Relaxed structures from a DFT study of these cases:
- an O vacancy with added H and F near the interface of amorphous Al2O3 on amorphous InGaZnO4
- an O vacancy near the interface of amorphous Al2O3 on amorphous InGaZnO4

They can include metastable forms and reference structures, such as a clean host or a free molecule. Learned potentials proposed many of the starting structures, and made any amorphous part.

A periodic cell (Al52FGa20HIn20O157Zn20, charge +2), relaxed in r2SCAN:
271
Lattice="11 0 0 0 11 0 0 0 25.6374" pbc="T T T"
O 7.586 9.5 0.219
O 0.276 9.917 0.239
Ga 8.27 3.772 0.363
In 2.547 3.955 0.553
O 5.663 7.175 0.602
Zn 7.007 0.278 0.747
Zn 3.56 0.549 0.714
Ga 5.673 5.302 1.109
O 8.946 5.349 1.109
In 3.554 7.52 1.116
O 1.381 7.726 1.141
In 9.415 9.094 1.08
O 5.867 3.236 1.189
In 10.939 6.146 1.21
O 3.823 5.393 1.333
O 9.076 2.665 1.613
O 3.34 9.806 1.595
O 3.082 2.206 1.664
Zn 10.979 2.883 1.677
O 0.4 0.963 1.751
Zn 1.463 9.66 1.863
O 0.928 4.469 2.185
O 5.804 0.299 2.345
O 8.765 10.633 2.434
O 9.64 7.551 2.545
Ga 5.779 2.127 2.595
O 6.379 5.574 2.87
Zn 8.429 5.836 2.985
Ga 10.345 0.303 3.098
O 4.292 7.699 3.103
Ga 2.831 2.034 3.465
Zn 8.845 2.889 3.529
O 0.378 9.732 3.498
In 4.257 9.881 3.505
O 1.042 6.717 3.696
O 7.156 2.095 3.823
O 4.581 2.696 3.907
Zn 4.976 4.712 3.999
Ga 1.325 4.878 3.993
Ga 10.729 7.983 3.991
In 7.36 10.936 4.144
O 2.886 0.359 4.151
O 9.358 4.568 4.255
Zn 2.865 7.121 4.299
In 6.025 7.337 4.317
O 1.595 3.011 4.355
O 10.087 1.478 4.479
O 6.016 9.4 4.466
O 3.19 5.192 4.584
O 7.929 6.903 4.996
Zn 1.585 10.2 5.047
O 2.943 8.843 5.133
Ga 5.702 2.443 5.522
O 6.172 4.248 5.528
O 8.769 10.065 5.453
Zn 0.123 2.961 5.676
O 10.652 8.137 5.787
O 6.565 0.905 5.943
O 0.842 4.926 5.917
In 8.286 4.997 5.97
O 5.033 6.841 6.13
In 2.78 4.089 6.429
In 9.755 0.557 6.471
O 4.128 2.366 6.604
In 8.657 8.255 6.596
O 0.807 10.77 6.731
Zn 0.275 6.549 6.762
In 3.862 8.316 6.949
O 9.71 2.643 7.014
Zn 2.725 0.955 7.119
O 1.487 2.542 7.182
O 4.116 10.423 7.322
Zn 5.651 5.413 7.362
O 9.386 6.319 7.396
O 1.733 7.7 7.616
In 6.327 10.839 7.673
O 7.412 4.439 7.787
O 7.02 8.832 7.791
Ga 0.799 9.311 7.89
O 8.42 0.422 8.12
O 4.006 4.545 8.065
In 8.072 2.559 8.489
O 6.066 1.885 8.639
Ga 4.41 2.731 8.557
O 10.099 9.059 8.613
In 0.237 3.065 8.801
Zn 8.496 5.533 9.024
O 3.312 1.199 9.144
O 4.18 8.348 9.059
Ga 3.854 10.245 9.234
O 5.943 6.139 9.253
O 1.931 9.788 9.347
O 10.917 1.153 9.584
O 9.415 3.821 9.618
Zn 2.247 7.637 9.581
In 6.298 8.173 9.653
O 5.677 10.412 9.823
O 1.72 3.908 9.971
In 9.338 10.916 9.956
Zn 1.615 0.53 10.131
Ga 9.984 7.903 10.12
O 8.314 7.082 10.228
Ga 4.688 5.299 10.284
O 4.569 3.429 10.38
O 0.495 6.946 10.383
Zn 6.097 1.295 10.556
O 8.052 1.495 10.572
O 3.202 6.421 10.751
Ga 2.899 2.995 11.146
O 9.766 9.377 11.286
In 9.191 2.859 11.642
In 1.273 5.357 11.562
O 2.186 1.41 11.711
O 3.391 9.388 11.811
Zn 7.524 6.269 11.942
O 5.897 8.504 11.946
O 5.438 5.941 11.987
Ga 4.231 7.525 11.952
O 10.954 3.737 12.142
O 5.236 1.249 12.256
O 8.139 4.529 12.379
Zn 5.022 10.352 12.362
O 2.846 4.212 12.502
O 10.139 1.158 12.775
Ga 0.962 1.321 13.055
Ga 9.8 8.91 13.065
O 8.306 7.732 13.209
Ga 2.289 9.137 13.293
Zn 4.363 4.88 13.358
O 0.559 8.27 13.413
O 3.252 7.387 13.486
Ga 5.939 2.06 13.709
O 0.713 5.572 13.693
Ga 6.696 8.446 13.736
O 7.793 2.214 13.809
Al 0.02 3.999 13.878
O 1.505 10.769 13.893
O 5.883 3.88 14.037
Al 7.793 4.062 14.039
O 6.267 10.195 14.066
O 0.98 2.608 14.357
O 9.492 9.94 14.542
Al 0.693 6.98 14.648
In 9.324 1.069 14.754
O 9.513 3.898 14.839
O 7.521 5.547 15.035
O 3.102 9.25 15.122
O 5.736 7.599 15.173
O 4.111 5.699 15.297
Al 3.673 7.522 15.28
O 5.322 1.44 15.387
O 10.22 7.237 15.569
Al 1.913 10.456 15.607
Al 5.824 5.643 15.714
Al 6.215 10.922 15.669
O 3.056 3.4 15.847
O 2.002 6.805 15.789
Al 8.652 6.511 16.041
Al 9.83 8.97 15.978
Al 1.394 2.536 16.11
Al 2.501 5.069 16.092
O 7.855 0.355 16.206
O 2.21 0.991 16.322
Al 4.59 2.755 16.401
O 0.71 4.282 16.431
O 8.206 8.253 16.373
O 0.449 9.676 16.39
O 10.523 1.895 16.462
Al 9.85 3.616 16.652
O 5.721 4.085 16.758
O 5.594 9.743 16.834
Al 6.518 8.11 16.945
O 8.098 2.949 17.175
O 8.981 5.254 17.291
O 6.656 6.311 17.252
O 4.06 7.673 17.309
Al 7.263 4.511 17.507
Al 7.952 1.282 17.698
Al 4.213 9.328 17.833
O 2.759 10.193 17.766
O 4.265 1.956 17.93
O 2.61 5.224 17.886
O 1.544 2.542 18.126
Al 1.019 9.602 18.076
Al 2.642 1.063 18.153
Al 2.836 6.878 18.312
Al 1.122 4.338 18.445
O 10.317 3.496 18.525
O 6.51 0.71 18.578
O 1.494 7.976 18.551
O 9.312 0.832 18.744
Al 10.901 1.787 18.677
O 6.838 8.595 18.693
O 10.226 9.022 18.658
O 0.042 5.821 18.817
O 0.828 0.176 18.878
Al 9.515 4.966 19.173
F 7.644 4.519 19.279
Al 10.934 7.487 19.295
Al 5.088 1.601 19.465
Al 6.417 10.189 19.569
Al 9.502 10.322 19.65
O 4.636 9.332 19.662
O 3.345 0.909 19.91
O 8.831 6.844 19.86
Al 7.171 7.422 19.928
O 3.417 6.751 19.995
O 5.891 6.253 20.247
O 1.731 4.332 20.331
O 0.411 1.899 20.49
O 5.96 2.868 20.476
O 7.963 10.153 20.46
Al 0.952 0.186 20.756
O 5.606 0.361 20.811
H 9.092 6.59 20.766
Al 4.761 7.707 20.758
O 9.752 4.718 20.935
O 2.072 9.748 20.866
Al 3.756 10.485 20.945
Al 5.935 4.611 20.984
O 0.183 7.43 21.02
Al 2.863 5.473 21.068
O 10.407 10.37 21.119
O 6.499 8.358 21.376
Al 1.261 3.026 21.459
O 4.255 4.549 21.682
Al 6.58 1.662 21.847
Al 1.689 8.197 21.845
Al 0.127 5.745 21.883
O 3.684 8.315 22.039
Al 7.6 9.609 22.113
O 8.241 2.349 22.276
O 7.163 4.893 22.299
O 1.873 6.313 22.254
Al 8.851 4.203 22.401
O 2.634 2.463 22.508
O 0.999 0.435 22.559
O 0.432 4.015 22.657
O 3.887 10.973 22.744
O 6.905 0.05 22.942
Al 10.595 10.252 22.912
Al 4.068 3.354 22.991
O 9.737 6.001 23.013
O 9.047 9.078 22.988
O 5.583 2.436 23.125
Al 2.461 0.852 23.323
O 0.752 8.854 23.297
O 5.021 6.402 23.504
Al 4.156 7.871 23.673
Al 6.579 5.772 23.759
Al 9.269 7.481 23.803
Al 5.326 10.821 23.788
Al 8.745 1.783 23.91
O 9.993 0.546 24.196
O 9.314 3.584 24.197
O 7.577 7.168 24.229
O 5.385 9.098 24.212
Al 0.105 3.93 24.368
O 4.031 3.46 24.736
O 2.827 8.037 24.77
O 2.161 0.536 24.984
Al 5.71 2.65 25.047
Al 1.042 8.391 25.041
O 6.679 4.6 25.102
O 5.2 0.819 25.242
O 7.504 1.958 25.176
O 0.975 5.165 25.229
O 10.264 7.664 25.246
Al 6.57 8.244 25.232
O 0.576 2.57 25.357
Al 0.454 0.743 25.532

A periodic cell (Al52FGa20HIn20O157Zn20), relaxed in r2SCAN:
271
Lattice="11 0 0 0 11 0 0 0 25.6374" pbc="T T T"
Ga 8.308 3.78 0.348
O 7.569 9.499 0.256
O 0.294 9.938 0.254
In 2.563 3.951 0.527
Zn 6.952 0.271 0.687
Zn 3.572 0.539 0.687
O 5.715 7.193 0.675
Ga 5.695 5.305 1.11
O 8.992 5.343 1.134
In 3.586 7.517 1.085
O 1.405 7.736 1.141
In 9.422 9.104 1.052
O 5.856 3.22 1.189
In 10.963 6.163 1.172
O 3.841 5.391 1.328
O 9.083 2.667 1.62
O 3.358 9.807 1.589
O 3.1 2.197 1.651
Zn 10.981 2.911 1.663
O 0.419 0.994 1.759
Zn 1.482 9.65 1.856
O 0.944 4.484 2.179
O 5.817 0.286 2.343
O 9.655 7.563 2.542
O 8.811 10.609 2.472
Ga 5.798 2.112 2.59
O 6.4 5.548 2.888
Zn 8.464 5.833 2.991
Ga 10.382 0.308 3.102
O 4.305 7.694 3.096
Ga 2.845 2.021 3.445
Zn 8.85 2.875 3.527
O 0.415 9.735 3.506
In 4.288 9.874 3.487
O 1.057 6.719 3.709
O 7.166 2.074 3.83
O 4.596 2.679 3.905
Zn 4.993 4.69 4.002
Ga 1.341 4.875 3.979
Ga 10.743 7.99 3.983
O 2.914 0.35 4.146
In 7.395 10.915 4.143
O 9.362 4.544 4.275
Zn 2.881 7.117 4.28
In 6.041 7.318 4.304
O 1.623 3.003 4.353
O 10.104 1.466 4.501
O 6.044 9.381 4.452
O 3.205 5.184 4.574
O 7.94 6.886 5.006
Zn 1.62 10.191 5.045
O 2.97 8.831 5.133
Ga 5.704 2.408 5.522
O 6.176 4.213 5.545
O 8.777 10.058 5.496
Zn 0.108 2.954 5.656
O 10.659 8.119 5.783
O 6.571 0.873 5.945
O 0.844 4.902 5.897
In 8.279 4.978 5.981
O 5.057 6.816 6.127
In 2.78 4.04 6.391
In 9.771 0.543 6.512
O 4.124 2.32 6.591
In 8.673 8.236 6.619
Zn 0.281 6.522 6.745
O 0.827 10.742 6.728
In 3.876 8.283 6.946
O 9.698 2.634 7.024
Zn 2.72 0.92 7.11
O 1.475 2.516 7.166
O 4.127 10.388 7.317
Zn 5.641 5.386 7.381
O 9.401 6.287 7.398
O 1.743 7.664 7.602
In 6.336 10.812 7.68
O 7.415 4.43 7.808
O 7.019 8.797 7.801
Ga 0.799 9.272 7.877
O 3.985 4.504 8.034
O 8.417 0.405 8.153
In 8.064 2.548 8.517
O 6.054 1.875 8.642
Ga 4.389 2.706 8.556
O 10.095 9.018 8.584
In 0.229 3.042 8.789
Zn 8.523 5.507 9.041
O 3.303 1.162 9.116
O 4.178 8.314 9.055
Ga 3.853 10.208 9.229
O 5.912 6.104 9.267
O 1.928 9.747 9.334
O 10.922 1.098 9.497
O 9.431 3.801 9.641
Zn 2.237 7.588 9.574
In 6.29 8.139 9.666
O 5.677 10.391 9.808
O 1.682 3.884 9.99
In 9.328 10.938 10.015
Zn 1.613 0.501 10.096
Ga 9.972 7.889 10.108
O 8.303 7.06 10.225
Ga 4.678 5.271 10.329
O 4.523 3.404 10.381
O 0.471 6.908 10.356
Zn 6.08 1.27 10.56
O 8.033 1.517 10.578
O 3.183 6.387 10.751
Ga 2.859 2.983 11.175
O 9.75 9.357 11.273
In 1.196 5.317 11.585
O 2.164 1.372 11.679
In 9.192 2.844 11.704
O 3.37 9.362 11.796
O 5.873 8.477 11.929
O 5.416 5.913 12.011
Zn 7.523 6.269 11.977
Ga 4.204 7.495 11.959
O 5.195 1.205 12.242
O 10.963 3.66 12.242
O 8.102 4.512 12.361
Zn 4.987 10.313 12.381
O 2.814 4.204 12.524
O 10.105 1.042 12.707
Ga 0.923 1.24 13.012
Ga 9.777 8.935 13.075
O 8.282 7.758 13.192
Ga 2.271 9.112 13.294
Zn 4.346 4.841 13.396
O 0.523 8.277 13.398
O 3.198 7.361 13.467
O 0.58 5.606 13.622
Ga 5.924 1.986 13.703
O 7.775 2.154 13.727
Ga 6.659 8.423 13.748
O 1.519 10.735 13.899
O 5.865 3.803 14.008
Al 0.071 3.98 14.034
Al 7.752 4.027 14.021
O 6.247 10.182 14.069
O 0.963 2.474 14.323
Al 0.635 6.979 14.631
O 9.48 9.956 14.556
In 9.318 1.092 14.757
O 9.444 3.744 14.806
O 7.507 5.551 14.977
O 5.675 7.553 15.087
O 3.132 9.238 15.095
O 4.094 5.676 15.282
Al 3.661 7.503 15.269
O 5.333 1.407 15.403
O 10.174 7.25 15.567
Al 1.948 10.432 15.636
Al 5.822 5.716 15.705
O 1.969 6.789 15.733
Al 6.222 10.878 15.694
O 3.074 3.388 15.799
O 0.673 4.265 16.035
Al 2.458 5.048 16.041
Al 9.83 8.99 16.002
Al 1.417 2.519 16.058
Al 8.593 6.526 16.06
O 7.85 0.346 16.224
O 2.245 0.994 16.297
Al 4.611 2.771 16.386
O 8.201 8.299 16.392
O 0.457 9.668 16.376
O 10.54 1.879 16.492
Al 9.833 3.591 16.633
O 5.735 4.124 16.728
O 5.63 9.668 16.856
O 8.073 2.903 17.203
O 9.005 5.186 17.179
O 6.718 6.343 17.203
Al 6.629 8.149 17.16
O 3.981 7.648 17.277
Al 7.285 4.489 17.496
Al 7.906 1.242 17.749
O 2.733 10.174 17.684
O 2.539 5.2 17.822
Al 4.186 9.303 17.798
O 4.285 1.98 17.921
O 1.557 2.589 18.044
Al 2.641 1.07 18.128
Al 0.982 9.601 18.087
Al 2.747 6.865 18.297
O 10.361 3.547 18.477
O 6.487 0.636 18.64
Al 10.895 1.808 18.603
Al 1.207 4.295 18.644
O 1.409 7.967 18.569
O 10.212 9.126 18.641
O 0.872 0.224 18.828
O 9.314 0.87 18.756
O 6.872 8.567 18.88
O 0.212 5.768 18.951
Al 9.552 5.074 19.145
F 7.614 4.547 19.251
O 8.992 6.803 19.282
Al 10.743 7.47 19.288
Al 5.108 1.618 19.465
O 4.545 9.383 19.589
Al 9.479 10.373 19.68
Al 6.359 10.109 19.801
O 3.318 0.943 19.882
O 3.516 6.694 19.909
Al 7.546 7.388 20.063
O 0.44 1.942 20.431
O 1.919 4.216 20.35
O 6.07 6.391 20.427
O 5.98 2.915 20.482
O 7.98 10.267 20.538
Al 0.97 0.229 20.717
Al 4.811 7.779 20.7
O 5.543 0.452 20.857
O 9.72 4.759 20.918
O 2.076 9.788 20.86
Al 3.755 10.528 20.915
Al 6.01 4.674 21.003
O 0.09 7.535 21.025
Al 2.915 5.498 21.061
O 10.437 10.416 21.118
O 6.113 8.867 21.41
Al 1.289 2.998 21.49
H 8.234 7.788 21.488
O 4.324 4.625 21.727
Al 6.611 1.673 21.849
Al 0.017 5.825 21.795
Al 1.652 8.212 21.796
O 3.592 8.18 22.001
O 1.782 6.287 22.139
Al 7.639 9.53 22.122
O 8.277 2.364 22.279
Al 8.898 4.212 22.406
O 7.196 4.865 22.368
O 1.011 0.519 22.532
O 2.684 2.482 22.537
O 0.375 3.973 22.623
O 3.875 10.934 22.743
Al 10.618 10.304 22.912
O 6.964 0.079 22.968
Al 4.119 3.385 22.985
O 5.614 2.446 23.137
O 9.786 5.969 23.1
O 9.1 9.205 23.137
Al 2.485 0.859 23.316
O 0.791 8.907 23.292
O 5.062 6.435 23.63
Al 4.153 7.888 23.633
Al 5.36 10.807 23.732
Al 6.625 5.789 23.784
Al 9.297 7.518 23.758
Al 8.737 1.771 23.907
O 10.044 0.608 24.227
O 9.324 3.574 24.243
O 7.606 7.21 24.226
O 5.36 9.109 24.25
Al 0.115 3.964 24.341
O 4.067 3.48 24.736
O 2.837 8.035 24.764
O 2.164 0.546 24.976
Al 5.72 2.635 25.044
Al 1.059 8.415 25.025
O 5.202 0.806 25.213
O 7.506 1.961 25.188
O 6.724 4.636 25.153
O 1.013 5.184 25.209
O 10.29 7.678 25.235
Al 6.562 8.245 25.232
O 0.626 2.619 25.369
Al 0.467 0.778 25.531

A periodic cell (Al52FGa20HIn20O157Zn20, charge +1, net moment 1 μB), relaxed in r2SCAN:
271
Lattice="11 0 0 0 11 0 0 0 25.6374" pbc="T T T"
O 7.575 9.504 0.224
O 0.269 9.917 0.228
Ga 8.272 3.77 0.346
In 2.534 3.96 0.552
O 5.643 7.169 0.584
Zn 3.558 0.552 0.716
Zn 7.013 0.285 0.771
Ga 5.662 5.301 1.105
O 8.932 5.357 1.085
In 3.542 7.524 1.116
O 1.37 7.728 1.139
In 9.407 9.1 1.075
O 5.849 3.245 1.191
In 10.925 6.149 1.192
O 3.812 5.395 1.339
O 9.076 2.678 1.613
O 3.322 9.815 1.603
O 0.385 0.965 1.742
O 3.074 2.21 1.666
Zn 10.979 2.89 1.677
Zn 1.444 9.662 1.86
O 0.921 4.488 2.172
O 5.788 0.313 2.356
O 8.738 10.655 2.415
O 9.628 7.556 2.539
Ga 5.753 2.141 2.598
O 6.37 5.585 2.861
Zn 8.416 5.846 2.962
Ga 10.32 0.316 3.087
O 4.272 7.709 3.105
Ga 2.812 2.048 3.467
Zn 8.83 2.905 3.524
O 0.355 9.745 3.493
In 4.231 9.895 3.516
O 1.032 6.734 3.708
O 7.132 2.127 3.826
O 4.559 2.719 3.911
Zn 4.952 4.736 3.984
Ga 1.306 4.894 3.99
Ga 10.71 7.992 3.993
In 7.333 10.956 4.143
O 2.872 0.383 4.178
O 9.36 4.589 4.234
O 1.557 3.026 4.325
Zn 2.853 7.138 4.319
In 6.015 7.354 4.309
O 10.063 1.492 4.469
O 5.992 9.417 4.476
O 3.171 5.205 4.595
O 7.92 6.923 4.989
Zn 1.556 10.213 5.048
O 2.927 8.867 5.145
O 8.748 10.078 5.435
Ga 5.698 2.478 5.514
O 6.153 4.286 5.519
Zn 0.117 2.968 5.662
O 10.644 8.165 5.793
O 6.541 0.93 5.944
O 0.828 4.94 5.925
In 8.29 5.018 5.952
O 5.013 6.867 6.123
In 9.737 0.567 6.455
In 2.77 4.138 6.457
O 4.126 2.419 6.616
In 8.631 8.274 6.583
O 0.791 10.792 6.742
Zn 0.261 6.567 6.763
O 9.716 2.656 7.018
In 3.86 8.347 6.96
Zn 2.722 0.975 7.098
O 1.491 2.556 7.165
Zn 5.66 5.433 7.322
O 4.107 10.457 7.349
O 9.371 6.346 7.39
O 1.726 7.714 7.622
In 6.304 10.876 7.685
O 7.408 4.443 7.766
O 7.004 8.877 7.798
Ga 0.779 9.321 7.883
O 8.403 0.449 8.116
O 4.014 4.586 8.113
In 8.065 2.576 8.481
O 6.055 1.901 8.646
Ga 4.396 2.737 8.556
O 10.086 9.083 8.638
In 0.216 3.078 8.765
Zn 8.478 5.554 9
O 4.175 8.377 9.081
O 3.272 1.236 9.153
O 5.956 6.165 9.213
Ga 3.831 10.277 9.263
O 1.91 9.806 9.353
O 9.404 3.852 9.613
Zn 2.229 7.664 9.581
In 6.306 8.195 9.649
O 10.848 1.224 9.685
O 1.711 3.906 9.941
O 5.627 10.465 9.905
In 9.297 10.906 9.951
Zn 1.556 0.544 10.114
Ga 9.974 7.917 10.135
Ga 4.645 5.304 10.159
O 8.31 7.083 10.236
O 4.56 3.428 10.385
O 0.49 6.963 10.394
Zn 6.075 1.374 10.579
O 8.034 1.514 10.595
O 3.19 6.419 10.725
Ga 2.873 2.965 11.109
O 9.757 9.379 11.319
In 1.263 5.356 11.527
In 9.244 2.859 11.594
O 2.173 1.382 11.708
O 3.416 9.386 11.817
O 5.435 5.934 11.914
Zn 7.507 6.232 11.894
Ga 4.242 7.539 11.902
O 5.923 8.492 11.938
O 10.983 3.731 12.138
O 5.239 1.309 12.305
Zn 5.077 10.377 12.294
O 8.186 4.528 12.411
O 2.792 4.168 12.482
O 10.143 1.187 12.842
Ga 0.983 1.287 13.082
Ga 9.811 8.878 13.086
Zn 4.28 4.959 13.225
O 8.328 7.669 13.244
Ga 2.32 9.127 13.296
O 0.587 8.26 13.419
O 3.299 7.345 13.462
Ga 5.924 2.148 13.741
O 0.743 5.566 13.694
Ga 6.715 8.417 13.709
O 7.764 2.247 13.907
Al 0.1 3.973 13.869
O 1.541 10.749 13.925
O 6.298 10.169 14.035
O 5.878 4.023 14.053
Al 7.931 4.048 14.065
O 1.058 2.594 14.362
Al 0.731 6.974 14.647
O 9.507 9.908 14.569
In 9.326 1.046 14.79
O 9.601 3.875 14.844
O 3.139 9.204 15.099
O 7.577 5.423 15.214
O 5.799 7.465 15.15
O 4.075 5.652 15.251
Al 3.696 7.476 15.273
O 5.34 1.46 15.392
Al 5.782 5.338 15.42
O 10.27 7.228 15.594
Al 1.977 10.418 15.642
Al 6.229 10.92 15.626
O 2.026 6.793 15.798
O 3.089 3.38 15.884
Al 9.86 8.957 16.013
Al 1.444 2.502 16.121
Al 2.505 5.048 16.106
Al 8.74 6.484 16.076
O 7.857 0.318 16.215
O 2.277 0.969 16.33
O 0.756 4.255 16.444
O 8.221 8.197 16.388
O 0.491 9.649 16.398
O 10.584 1.861 16.462
Al 4.587 2.709 16.464
Al 9.922 3.574 16.666
O 5.732 4.068 16.744
O 5.58 9.711 16.721
Al 6.477 8.093 16.838
O 8.13 2.87 17.157
O 9.065 5.194 17.283
O 4.13 7.645 17.296
Al 7.332 4.444 17.403
O 6.788 6.299 17.496
Al 7.93 1.202 17.742
O 2.794 10.141 17.718
Al 4.28 9.316 17.841
O 2.658 5.213 17.893
O 4.303 1.906 17.976
O 1.583 2.511 18.129
Al 1.065 9.565 18.086
Al 2.664 1.015 18.183
Al 2.917 6.86 18.339
O 10.349 3.453 18.532
Al 1.188 4.3 18.473
O 6.515 0.578 18.636
O 1.545 7.936 18.568
O 10.265 8.991 18.629
O 9.346 0.775 18.725
Al 10.927 1.748 18.669
O 6.718 8.539 18.651
O 0.108 5.768 18.837
O 0.885 0.157 18.861
Al 7.074 6.906 19.14
F 7.649 4.475 19.211
Al 9.561 4.935 19.179
Al 10.965 7.445 19.268
Al 5.128 1.514 19.507
O 8.804 6.758 19.604
Al 9.508 10.268 19.649
O 4.585 9.334 19.653
Al 6.396 10.008 19.755
O 3.354 0.852 19.933
O 3.524 6.719 20.004
O 1.798 4.282 20.319
O 5.974 6.242 20.323
O 0.431 1.879 20.481
O 5.973 2.848 20.486
O 8.006 10.116 20.483
H 8.904 6.806 20.568
Al 0.967 0.171 20.755
Al 4.865 7.722 20.826
O 2.042 9.719 20.85
O 5.618 0.352 20.878
O 9.734 4.708 20.937
Al 5.937 4.578 21.033
O 0.103 7.431 21.005
Al 3.742 10.414 20.978
Al 2.886 5.467 21.064
O 10.429 10.353 21.105
O 6.272 8.667 21.442
Al 1.272 3.011 21.458
O 4.258 4.536 21.711
Al 1.663 8.183 21.832
Al 6.59 1.651 21.863
Al 0.074 5.749 21.866
O 3.628 8.316 22.027
Al 7.585 9.613 22.138
O 1.831 6.307 22.189
O 8.247 2.348 22.269
O 7.156 4.858 22.339
Al 8.845 4.193 22.414
O 2.631 2.443 22.518
O 1.002 0.415 22.56
O 0.43 4.009 22.639
O 3.88 10.95 22.766
Al 10.588 10.238 22.902
O 6.963 0.091 23.004
Al 4.061 3.329 23
O 9.727 5.976 23.041
O 9.046 9.071 22.995
O 5.58 2.425 23.135
Al 2.458 0.833 23.332
O 0.74 8.835 23.289
O 5.037 6.461 23.434
Al 4.147 7.917 23.659
Al 6.566 5.786 23.76
Al 9.26 7.474 23.803
Al 5.343 10.838 23.79
Al 8.715 1.75 23.901
O 9.988 0.54 24.188
O 9.311 3.566 24.196
O 7.566 7.18 24.229
O 5.36 9.127 24.254
Al 0.1 3.927 24.353
O 4.025 3.469 24.739
O 2.817 8.028 24.766
O 2.153 0.535 24.992
Al 1.034 8.388 25.037
Al 5.704 2.656 25.056
O 6.657 4.609 25.1
O 7.499 1.974 25.188
O 0.969 5.167 25.21
O 10.258 7.663 25.243
Al 6.555 8.254 25.235
O 5.196 0.832 25.251
O 0.576 2.573 25.351
Al 0.444 0.746 25.526
